Computed values

compound; system; method; R(Si-Si) in the transition-state geometry, new bond [angstrom]; distance between Si and H at the transition state, the shorter of two bonds the reaction forms [angstrom]; TS bond distance Si-H, longer of the two bonds formed in the reaction [angstrom]; transition-state interatomic distance of the Si–Si bond broken in the reaction [angstrom]; R(Si-H) in the transition-state geometry, shorter of the two bonds broken [angstrom]; TS bond length of the longer of the two Si–H bonds that are cleaved [angstrom]
stepped Si(001)-2x1:H surface, SB steps, rebonded edge structure; "reaction Si3H8(g) + H* → Si2H5* + SiH4(g) (exchange with a surface group; the molecule's Si atom gives one of its own H atoms to the leaving group, and takes the surface's) at a surface Si atom that is rebonded to a step, cell cross-section 4.73 nm² parallel to the surface"; r2SCAN+rVV10; 3.41; 1.61; 2.21; 2.78; 1.52; 1.68